Calculated properties

melt-quenched amorphous InGaZnO4 (quench rate 3 K/ps), O atom (bonded to 2 In and 2 Zn at 1.94 to 2.27 Å), defect-free, melt-quenched sample 5 | r²SCAN with semicore states (remark: such values missed their lab check; a learned potential made the glass) | quadrupole coupling C_Q of ¹⁷O 2.43 MHz